hexagonal Cr<sub>9</sub>Fe<sub>3</sub>O<sub>19</sub>Sr [P6<sub>3</sub>/mmc]; r²SCAN+U; in-plane (ab) hole effective mass 9.0 mₑ
triclinic F<sub>12</sub>MnMo<sub>2</sub> [P-1]; r²SCAN+U+rVV10; hole effective mass m<sub>h</sub>* at 3° from [100] 20 mₑ
Ru2GaP [P4/mmm]; r²SCAN; absorption cross section per unit volume of a small sphere in water from 400 to 700 nm 8.7 μm²/μm³; absorption cross section per unit volume of a small sphere in water from 700 to 1350 nm 8.1 μm²/μm³
monoclinic K<sub>2</sub>Se<sub>4</sub>SrU [P2/m]; r²SCAN+rVV10; total magnetic moment per atom 0.25 Bohr magnetons per atom
Ca2LaInO [P4/mmm]; r²SCAN; 11 component of the elastic stiffness tensor in Voigt notation 102 GPa; 12 component of the elastic stiffness tensor in Voigt notation 41.7 GPa; 13 component of the elastic stiffness tensor in Voigt notation 33.0 GPa; 33 component of the elastic stiffness tensor in Voigt notation 127 GPa; 44 component of the elastic stiffness tensor in Voigt notation 47.0 GPa; 66 component of the elastic stiffness tensor in Voigt notation 57.3 GPa
orthorhombic Nd<sub>3</sub>Zn<sub>11</sub> [Immm]; r²SCAN; nearest-neighbour Zn–Zn distance 2.49 angstrom; nearest-neighbour bond length d(Nd–Zn) 3.06 angstrom
tetragonal AuO<sub>2</sub>PdRb<sub>5</sub> [P4/mmm]; r²SCAN+rVV10; nearest-neighbour bond length d(Pd–O) 2.04 angstrom; nearest-neighbour bond length d(Rb–O) 2.65 angstrom; nearest-neighbour bond length d(Rb–Au) 3.85 angstrom
GdYSe2F2 [P4mm]; r²SCAN; enthalpy of formation -3.17 eV per atom